Calculated properties

TiV3O8 in Imm2 by PET-OMat-S (machine-learned potential) -> energy relative to the Cmmm order -0.987 meV/atom
MgZnO2 in No. 122 by PBE+D3(BJ) -> energy relative to the Cmmm order -2.893 meV/atom
Na3RbF4 in No. 65, Imma-ordered, unlike-pair fraction 42% by MS2 (remark: doubtful: it includes the strain energy of another functional's geometry) -> energy relative to the Cmmm order 0.063 meV/atom
Y3AlN4 in No. 139, Immm-ordered, unlike-pair fraction 50% by PW91 (remark: doubtful: it includes the strain energy of another functional's geometry) -> energy relative to the Cmmm order 7.708 meV/atom
CsCl-type TaW by MACE-MPA-0 (machine-learned potential) -> energy relative to the Cmmm order -37.62 meV/atom
GeSi3O8 in No. 71 by rigid-ion Morse (force field) -> energy relative to the Cmmm order -0.193 meV/atom
YScIn2N4 in Imma, Imma order with 62% unlike pairs by GGA-PBEsol -> energy relative to the Cmmm order -3.081 meV/atom
TaMo in Pm-3m by EAM (force field) -> energy relative to the Cmmm order 21.48 meV/atom
HfTa in I41/amd by GGA-PBEsol (remark: doubtful: it includes the strain energy of another functional's geometry) -> energy relative to the Cmmm order 0.080 meV/atom
Ti3CN2 in No. 69 by LDA (VWN) (remark: doubtful: it includes the strain energy of another functional's geometry) -> energy relative to the Cmmm order 3.337 meV/atom